formula; symmetry; case; theory; result
SrB6 (strontium hexaboride); Pm-3m; -2.4% strain applied along the [110] axis; vdW-DF-C09; atomic volume 10.5 A^3/atom
BAs (boron arsenide); P6_3/mmc; +1.5% strain applied along the [11-20] axis; rev-vdW-DF2; wavenumber of the lowest-lying optical phonon at the Brillouin zone centre (negative if imaginary) 30.86 cm^-1
Ge3Si; P3m1; -; rVV10; formation energy per atom 0.04 eV atom⁻¹
sinoite (disilicon dinitride oxide); -; +3% (100) biaxial strain; WC; effective mass of electrons 0.51 mₑ